Computed values

triclinic C<sub>12</sub>H<sub>12</sub>Br<sub>4</sub>CuN<sub>2</sub> [P-1, No. 2]; r²SCAN+rVV10; elastic stiffness constant C<sub>11</sub> 18.7 GPa; elastic stiffness constant C<sub>12</sub> 10.1 GPa; elastic stiffness constant C<sub>13</sub> 5.2 GPa; elastic stiffness constant C<sub>22</sub> 14.7 GPa; elastic stiffness constant C<sub>23</sub> 7.6 GPa; elastic stiffness constant C<sub>33</sub> 25.0 GPa